DFT results

crystal & system & theory & remark & result \\
\hline
the gas-phase reaction Hf(NMe2)3(dmae) → Hf(NMe2)3 + dmae & dmae: 2-dimethylaminoethoxo & ωB97M(2)//PBE0-D3(BJ) & not checked against measurements & enthalpy of bond dissociation at 298 K 549.0 kJ mol⁻¹ \\
the gas-phase reaction MoPhF5 → MoF5 + Ph & - & ωB97M(2)//PBE0-D3(BJ) & not checked against measurements & enthalpy of bond dissociation at 298 K 151.3 kJ mol⁻¹ \\
the gas-phase reaction Ru(dmpd)2 → Ru(dmpd) + dmpd & dmpd: 2,4-dimethylpentadienyl & CCSD(T)//PBE0-D3(BJ) & not checked against measurements & enthalpy of bond dissociation at 298 K 497.2 kJ mol⁻¹ \\
gas-phase reaction ZnH(NiPr2) → ZnH + NiPr2 & - & ωB97M(2)//PBE0-D3(BJ) & not checked against measurements & enthalpy of bond dissociation at 298 K 315.2 kJ mol⁻¹ \\
gas-phase reaction Cu(NH2) → Cu + NH2 & - & r2SCAN-D4//PBE0-D3(BJ) & not checked against measurements & enthalpy of bond dissociation at 298 K 258.8 kJ mol⁻¹ \\
gas-phase reaction SiMe(NH2)3 → SiMe(NH2)2 + NH2 & - & ωB97M-V//PBE0-D3(BJ) & not checked against measurements & enthalpy of bond dissociation at 298 K 474.5 kJ mol⁻¹; Gibbs energy change on reaction at 298 K and 1 bar 420 kJ mol⁻¹; Gibbs energy change on reaction at 500 K and 1 bar 383 kJ mol⁻¹; Gibbs energy change on reaction at 700 K and 1 bar 348 kJ mol⁻¹ \\
the gas-phase reaction SnCl3(NMe2) → SnCl2(NMe2) + Cl & - & ωB97M(2)//PBE0-D3(BJ) & - & enthalpy of bond dissociation at 298 K 334.2 kJ mol⁻¹ \\
gas-phase reaction BMe3(thf) → BMe3 + THF & thf: tetrahydrofuran & PBE0-D3(BJ) & this method missed its lab check & enthalpy of bond dissociation at 298 K 27.7 kJ mol⁻¹; ΔrS(298 K, 1 bar) 188 J/(mol K) \\
gas-phase reaction Zr(nPr)4 → Zr(nPr)3 + nPr & - & ωB97M-V//PBE0-D3(BJ) & not checked against measurements & enthalpy of bond dissociation at 298 K 298.1 kJ mol⁻¹; Gibbs energy change on reaction at 298 K and 1 bar 240 kJ mol⁻¹; Gibbs energy change on reaction at 500 K and 1 bar 198 kJ mol⁻¹; Gibbs energy change on reaction at 700 K and 1 bar 157 kJ mol⁻¹ \\
the gas-phase reaction BH2(OiPr) → BH(OiPr) + H & - & ωB97M-V//PBE0-D3(BJ) & not checked against measurements & enthalpy of bond dissociation at 298 K 438.7 kJ mol⁻¹; Gibbs energy change on reaction at 298 K and 1 bar 403 kJ mol⁻¹; Gibbs energy change on reaction at 500 K and 1 bar 378 kJ mol⁻¹; Gibbs energy change on reaction at 700 K and 1 bar 353 kJ mol⁻¹ \\
gas-phase reaction W(CO)5(OH2) → W(CO)5 + H2O & - & ωB97M-V//PBE0-D3(BJ) & this method missed its lab check & enthalpy of bond dissociation at 298 K 85.9 kJ mol⁻¹; Gibbs energy change on reaction at 298 K and 1 bar 50 kJ mol⁻¹; Gibbs energy change on reaction at 500 K and 1 bar 23 kJ mol⁻¹; Gibbs energy change on reaction at 700 K and 1 bar -2 kJ mol⁻¹ \\
gas-phase reaction Y(NMe2)3 → Y(NMe2)2 + NMe2 & - & r2SCAN-D4//PBE0-D3(BJ) & not checked against measurements & enthalpy of bond dissociation at 298 K 317.1 kJ mol⁻¹ \\
gas-phase reaction Cr(CO)5(NH3) → Cr(CO)4(NH3) + CO & - & PBE0-D3(BJ) & this method missed its lab check & enthalpy of bond dissociation at 298 K 161.3 kJ mol⁻¹; ΔrS(298 K, 1 bar) 175 J/(mol K) \\
gas-phase reaction Hf(NMe2)3(StBu) → Hf(NMe2)3 + StBu & - & ωB97M-V//PBE0-D3(BJ) & not checked against measurements & enthalpy of bond dissociation at 298 K 404.1 kJ mol⁻¹; Gibbs energy change on reaction at 298 K and 1 bar 348 kJ mol⁻¹; Gibbs energy change on reaction at 500 K and 1 bar 307 kJ mol⁻¹; Gibbs energy change on reaction at 700 K and 1 bar 267 kJ mol⁻¹ \\
gas-phase reaction Ru(C6H6)(cod) → Ru(cod) + C6H6 & cod: 1,5-cyclooctadiene & PBE0-D3(BJ) & not checked against measurements & enthalpy of bond dissociation at 298 K 236.7 kJ mol⁻¹; ΔrS(298 K, 1 bar) 180 J/(mol K) \\
the gas-phase reaction RuI → Ru + I & - & CCSD(T)//PBE0-D3(BJ) & not checked against measurements; spin-orbit coupling is treated only roughly; the program warned about an electronic state & enthalpy of bond dissociation at 298 K 248.7 kJ mol⁻¹ \\
gas-phase reaction V(vinyl)4 → V(vinyl)3 + vinyl & - & r2SCAN-D4//PBE0-D3(BJ) & not checked against measurements & enthalpy of bond dissociation at 298 K 212.9 kJ mol⁻¹ \\
gas-phase reaction SeH(vinyl) → SeH + vinyl & - & PBE0-D3(BJ) & not checked against measurements & enthalpy of bond dissociation at 298 K 305.7 kJ mol⁻¹; ΔrS(298 K, 1 bar) 153 J/(mol K) \\
gas-phase reaction PtMe2(cod) → PtMe(cod) + Me & cod: 1,5-cyclooctadiene & ωB97M(2)//PBE0-D3(BJ) & not checked against measurements & enthalpy of bond dissociation at 298 K 309.3 kJ mol⁻¹ \\
gas-phase reaction HfI(OMe)3 → Hf(OMe)3 + I & - & CCSD(T)//PBE0-D3(BJ) & not checked against measurements & enthalpy of bond dissociation at 298 K 378.0 kJ mol⁻¹ \\
gas-phase reaction WOCl4(C2H4) → WOCl4 + C2H4 & - & r2SCAN-D4//PBE0-D3(BJ) & this method missed its lab check; a ligand is only loosely held & enthalpy of bond dissociation at 298 K 22.6 kJ mol⁻¹ \\
gas-phase reaction B(GeH3)Cl2 → BCl2 + GeH3 & - & PBE0-D3(BJ) & not checked against measurements & enthalpy of bond dissociation at 298 K 327.0 kJ mol⁻¹; ΔrS(298 K, 1 bar) 149 J/(mol K) \\
gas-phase reaction SiH3(OAc) → SiH3 + OAc & - & ωB97M-V//PBE0-D3(BJ) & not checked against measurements & enthalpy of bond dissociation at 298 K 485.2 kJ mol⁻¹; Gibbs energy change on reaction at 298 K and 1 bar 434 kJ mol⁻¹; Gibbs energy change on reaction at 500 K and 1 bar 399 kJ mol⁻¹; Gibbs energy change on reaction at 700 K and 1 bar 364 kJ mol⁻¹ \\
gas-phase reaction GeCl3(SMe) → GeCl3 + SMe & - & ωB97M-V//PBE0-D3(BJ) & not checked against measurements & enthalpy of bond dissociation at 298 K 292.4 kJ mol⁻¹; Gibbs energy change on reaction at 298 K and 1 bar 242 kJ mol⁻¹; Gibbs energy change on reaction at 500 K and 1 bar 207 kJ mol⁻¹; Gibbs energy change on reaction at 700 K and 1 bar 172 kJ mol⁻¹ \\